## 4H-silicon carbide, Pt in an interstitial position, 4H polytype, charge +1, spin 1/2, about C1 symmetry, nucleus: Si with 3 C at 1.79 to 2.03 Å and 1 Pt at 2.14 Å, 2.95 Å from the atom with the most spin
r2SCAN on HSE06 geometries results
Voronoi atomic spin population ρ: 0.012 electrons

## amorphous multicomponent oxide with In, Ga and Zn cations in a mole ratio of 3:2:1, O atom (neighbours Ga at 1.82 Å (which has 4 O), In at 2.13 Å (6 O), In at 2.19 Å (6 O); 3.36 Å from the defect) at an O vacancy (charge +2; the missing O was bonded to 1 In and 2 Ga; nearest metals In at 2.3 Å, Ga at 2.3 Å, Ga at 2.4 Å, In at 2.9 Å and In at 3.4 Å)
HSE06 ΔSCF on r2SCAN geometries results
remark: not checked against measurements; a learned potential made the glass; includes a lasting rearrangement of the glass; without the cell's charged background, about 0.2 eV higher per unit of positive charge
core-electron binding energy shift ΔCEBE of O 1s from the O mean in the defect-free film: -0.13 eV

## SiH3 adsorbed on Rh(211) precovered with 5.6 Cl per nm², 1.07 nm² cell
RPBE//rev-vdW-DF2 results
remark: the same calculation in rev-vdW-DF2 missed its lab check on clean surfaces; an adsorbed state may be short-lived
E_f (vs. SiH4(g), H2(g)): -1.11 eV

## nickel monosilicide (space group Pnma, No. 62), additional atom of chromium, kick-out configuration on an Ni site
PBEsol on r2SCAN geometries results
local magnetic moment on Cr: 0.38 μ_B

## a-In-Zn-O (cation ratio In:Zn = 1:2), H atom (neighbours Zn at 1.65 Å (which has 4 O), Zn at 1.81 Å (4 O); nearest O at 2.42 and 2.65 Å) at interstitial H (charge -1; as H on metal; nearest metals Zn at 1.7 Å, Zn at 1.8 Å, In at 2.9 Å, Zn at 3.0 Å and Zn at 3.2 Å)
DFT-r2SCAN results
remark: such values missed their lab check, which had only other elements; a learned potential made the glass; usually not the lowest form at this charge
²H quadrupole coupling constant C_Q: 0.052 MHz
asymmetry parameter of the nuclear quadrupole interaction: 0.38

## tungsten (space group Im-3m, No. 229), Re_W at the 1/2⟨111⟩ edge dislocation, 1/2⟨111⟩(110) slip system, dislocation line along ⟨112⟩, one defect every 7.7 Å along the dislocation
r2SCAN on PBEsol geometries results
remark: this method missed its lab check
dislocation binding energy Eb (Eb > 0 means attraction): 0.53 eV

## Al(CH3)ClF* → Al(CH3)F* + Cl* step on Al-terminated D0₂₃-ZrAl3(110)
harmonic transition-state theory on r2SCAN+rVV10//rev-vdW-DF2 results
remark: the same calculation in rev-vdW-DF2 missed its lab check on barriers
log10 of the forward rate constant in s⁻¹ at 200 °C: 10.9
log10 of the forward rate constant in s⁻¹ at 300 °C: 11.2
log10 of the forward rate constant in s⁻¹ at 400 °C: 11.5
log10 of the site-normalized backward rate constant in s⁻¹ at unit coverages, 300 °C: 11.6
log10 of the reactive sticking coefficient at 300 °C: 0.0

## a shorted capacitor of polar (Pca21) Hf0.5Zr0.5O2 (001) between NbN(001) electrodes, 8 cation planes thick, ordered alloy, rock-salt NbN strained to fit the film, abrupt single-domain model, polarization counted from cubic fluorite
PBEsol on r2SCAN+rVV10 geometries results
remark: not checked against measurements; the electrode is strained by up to 6.6%; the film became distorted at an interface
out-of-plane E-field in the film (negative if depolarizing): -6.1 MV/cm

## α-SnO (space group P4/nmm), In on Sn's site next to Y on Sn's site, charge 0
DFT-r2SCAN results
remark: such values missed their lab check, which had only other elements
initial-state Sn 3d core-level binding energy shift relative to the pristine crystal for an atom 3.2 Å from the defect center: 0.10 eV
initial-state Sn 3d core-level binding energy shift relative to the pristine crystal for an atom 3.8 Å from the defect center: 0.05 eV
initial-state Sn 3d core-level binding energy shift relative to the pristine crystal for an atom 4.2 Å from the defect center: 0.14 eV
Sn 3d binding-energy shift from the defect-free crystal in the initial-state approximation (average of 2 atoms 4.6 Å from the defect center): 0.03 eV
initial-state Sn 3d core-level binding energy shift relative to the pristine crystal for an atom 4.7 Å from the defect center: -0.08 eV
initial-state Sn 3d core-level binding energy shift relative to the pristine crystal for an atom 4.8 Å from the defect center: -0.07 eV

## amorphous silicon nitride with excess silicon and 13 at.% incorporated H (SiN:H, simulated as Si52N56H16), reaction Si-Si + H2 → Si-H + H-Si of one molecule with one Si-Si bond, local geometry of one site picked for a low-lying saddle point: 2.6 Å bond from the attacked Si (bound to 2 N, 2 Si) to the leaving Si (bound to 1 N, 3 Si, angles to the bond 109°, 112° and 126°)
r2SCAN on r2SCAN+rVV10 geometries results
remark: the same calculation in r2SCAN+rVV10 missed its lab check on reaction energies; the glass is a bond-switching model
reaction energy relative to the gas-phase molecule and the pristine glass (negative = exothermic): -0.07 eV

## a single Co adatom on Cu(111) with Mg in a quarter of its top layer
r2SCAN+rVV10 results
remark: not checked against measurements; a lower route may have been missed; the added element's arrangement is assumed
adatom–surface atom exchange barrier, Eex: 0.943 eV

## gaseous HfF3(NMe2), name: (dimethylamido)trifluorohafnium
G0W0@ωB97X-D3(BJ)//ωB97X-D3(BJ) results
remark: not checked against measurements
binding energy of occupied level 7 counted down from the HOMO, degenerate levels counted once: 15.7 eV
binding energy of occupied level 8 counted down from the HOMO, degenerate levels counted once: 15.9 eV
binding energy of occupied level 9 counted down from the HOMO, degenerate levels counted once: 16.1 eV
binding energy of occupied level 10 counted down from the HOMO, degenerate levels counted once: 16.5 eV
binding energy of occupied level 11 counted down from the HOMO, degenerate levels counted once: 20.6 eV
binding energy of occupied level 12 counted down from the HOMO, degenerate levels counted once: 23.6 eV

## H2* on Mo(110) at an EtCp precoverage of 2.3 nm⁻², slab cell with a surface area of 1.75 nm²
rev-vdW-DF2 results
remark: an adsorbed state may be short-lived; it may split as it lands
smallest bond length between H of the adsorbate and Mo of the surface: 1.85 Å
d(H–H) in the adsorbate: 0.89 Å

## adsorbate-free (100) surface of Si0.5Ge0.5 with p(2×2)-ordered tilted dimers, F atom (bonded to Si of the surface; F-surface Si 1.61 Å) of reacted ClF3 (split into Cl (on Ge) and 3 × F (on Si)), areal coverage of 0.82 per square nanometer
r2SCAN on r2SCAN+rVV10 geometries results
remark: one random arrangement of the alloy; other products may be lower
F Bader charge (ground state): -0.86 e
QTAIM charge of F in the presence of the core hole, including the hole's charge: -0.06 e
extra electrons in the adsorbate's Bader volumes with the core hole relative to the ground state (overestimate of charge transfer): 0.16

## cubic diamond (carbon), defect pair of a substitutional O dopant and a substitutional O dopant, charge +1, spin 1/2, about Cs symmetry, nucleus: C with 4 C at 1.53 to 1.55 Å, 2.34 Å from the atom with the most spin
r2SCAN on HSE06 geometries results
remark: in a test radical the isotropic part was over 25% off the all-electron value
¹³C Fermi contact term a: 32.8 MHz
dipolar ¹³C hyperfine coupling constant T (A∥ = a_iso + 2T): 3.36 MHz

## Ge4SeS3 (space group P-1, No. 2), P in an interstitial position, alloy with an ordered atomic arrangement
r2SCAN+rVV10 with HSE06 band edges results
remark: a lower state may be missing; a further charge may be stable
lower limit of the stable charge states: -1 e

## reconstructed bare β-Si3N4(0001), one impact of a neutral 25 eV Ar atom, normal incidence, impact parameters 0.67 Å to N (0.5 Å deep) and 1.64 Å to Si (0.9 Å deep), slab at 0 K, depth measured from the topmost host atom, positive inward
r2SCAN molecular dynamics results
remark: one trajectory, not a mean
E_kin of the slab at 1.2 fs: 0.00 eV
E_kin of the slab at 7.1 fs: 0.00 eV
E_kin of the slab at 13.1 fs: 0.09 eV
E_kin of the slab at 19.7 fs: 2.16 eV
E_kin of the slab at 21.2 fs: 3.29 eV
E_kin of the slab at 29.4 fs: 8.22 eV

## ZnInGaO4 (space group R3m), Pt on Ga's site, ordered model, neutral, 1 unpaired electron, averaged over directions
HSE06 (partly with r2SCAN force constants) + T-matrix and Boltzmann transport results
remark: the same calculation in r2SCAN missed its lab check; leaves out scattering by the defect's spin or reorientation; the real, disordered material conducts heat much less well
critical defect concentration for a 10% drop in κL at room temperature: 1.4e+19 cm^-3
critical defect concentration for a 50% drop in κL at room temperature: 3.5e+20 cm^-3

## acac loss from adsorbed Ru(acac)2(CO)2, giving Ru(acac)(CO)2* and acac*, over Ru(0001) at a precoverage of 5.0 H atoms per nm², 1.59 nm² cell, acac: acetylacetonate
RPBE//rev-vdW-DF2 results
remark: the search may have missed a lower arrangement of the layer; DFT didn't follow the whole path; the clean surface's value is doubtful
TS energy shift, covered minus clean surface, gas-referenced: 0.21 eV

## monoclinic hafnium oxide (space group P2_1/c, No. 14), defect pair of Hf-site In and H in an interstitial position, energetically preferred configuration in each charge state
HSEsol results
remark: not checked against measurements
minimum principal component of the elastic dipole tensor for q = 0 (positive = expansive): 2.2 eV
intermediate eigenvalue of the elastic dipole tensor in charge state 0 (positive for lattice expansion): 4.9 eV
largest eigenvalue of the defect force-dipole tensor at charge 0 (positive when the defect expands the lattice): 8.0 eV

## second intermediate along the pathway by which H3PO4 breaks the Si–O bond of Si(OSiH3)(OH)2-OSiH3 (a cluster representing SiO2) in water, 1 further explicit water, etchant at 1 mol/L, associative path; at this point: adduct
ωB97M-V/SMD//B3LYP-D4 results
Si–O(leaving group) Wiberg bond index: 0.38
IAO partial charge of the central Si: 1.88 e
IAO-derived partial atomic charge on the O being displaced: -0.84 e

## first transition state in the aqueous cleavage of the Si-O bond of Si(OH)3-OH by water, 6 further explicit waters, in pure water, associative path; at this point: Si-O forms and H transfer
B3LYP-D4/C-PCM results
Si–O_LG distance (LG: leaving group): 1.737 Å
magnitude of the imaginary vibrational frequency: 411 cm⁻¹
forming Si–O bond distance: 1.858 Å
entering group–reaction centre–leaving group angle: 175 degrees

## w-aluminum nitride, Al-site Cr, charge +2, spin 1/2, about Cs symmetry, nucleus: N with 1 Cr at 1.79 Å and 3 Al at 1.97 to 2.03 Å, 1.79 Å from the atom with the most spin
r2SCAN on HSE06 geometries results
¹⁴N quadrupole coupling constant e²qQ/h: -0.79 MHz
Voronoi atomic spin population ρ: -0.026 electrons

## amorphous multicomponent oxide with In, Ga and Zn cations in a mole ratio of 2:3:1, In atom (with a share of the trapped electrons; neighbours O at 2.12, 2.19, 2.24 and 2.45 Å; nearest metal Zn at 2.67 Å; 4.18 Å from the defect) at interstitial H (charge -1; as a hydroxyl; nearest metals Ga at 2.3 Å, In at 2.8 Å, In at 2.8 Å, In at 2.9 Å and Ga at 2.9 Å)
LAK ΔSCF on r2SCAN geometries results
remark: not checked against measurements; a learned potential made the glass; metals trap two of the electrons, and in HSE06 such forms are almost never as stable as charge +1; includes a lasting rearrangement of the glass; without the cell's charged background, about 0.2 eV higher per unit of positive charge
core-electron binding energy shift ΔCEBE of In 3d from the In mean in the defect-free film: -0.01 eV